DFT results

At the r2SCAN level, Sm2Cr2Fe15 (R-3m) shows a nearest neighbours (Cr–Cr) of 1.95 Å, a nearest neighbours (Fe–Fe) of 2.45 Å and a nearest neighbours (Sm–Fe) of 3.02 Å.
According to r2SCAN+rVV10 shifted to the HSE06 gap, BiAuSnTe3 (P21/m) has a refractive index at 589 nm (nearly perpendicular to the bc plane) of 5.31, a refractive index at 589 nm (along b) of 6.11 and a refractive index at 589 nm (at 4° from c) of 5.41.
According to r2SCAN, Ba3RhO5 (P4/mbm) has a site moments (Rh) of 1.30 μB.
At the r2SCAN level, SrCaO2 (P4/mmm) shows an electron density of states mass of 1.2 m_e, an effective density of conduction states at 300 K of 3.4e+19 per cm³, a distance to the next conduction band of 0.00 eV, a hole mass of 1.3 m_e, a hole density of states mass of 3.9 m_e and an effective density of valence states at 300 K of 1.9e+20 per cm³.
According to r2SCAN, V4ZnC2S (P-6m2) has an energy of formation of -0.63 eV per atom.
At the r2SCAN level, intermetallic Sr3Mg7Sn4 (C2/m) shows a resistivity times mean free path along worst axis of 64.5 ×10⁻¹⁶ Ω m².
According to r2SCAN+rVV10, tantalum nickel sulfide (Ta2NiS5) (Cmcm) has a density of 6.12 g/cm³.
According to r2SCAN, Ca2LaPd2 (P21/m) has a resistivity times mean free path along worst axis of 41.4 ×10⁻¹⁶ Ω m².